compound	symmetry	system	theory	remark	result
Au1 Hg1 Ni10	C2/m, #12	strained +4.5% in shear between [010] and [100]	HSE12s	doubtful: the cells may be in different spin or electronic states, so their differences needn't come from the stated change	density of states within about 0.4 eV of the Fermi energy 0.213 states/eV per atom; spin polarization P close to the Fermi level -0.15 %; max. atomic spin moment ms 0.951 μ_B
ordered TiTa0.5Nb0.5RuAl5	I4/mmm, #139	-	PBEsol+SOC	-	density of states within about 0.4 eV of the Fermi energy 0.649 states/eV per atom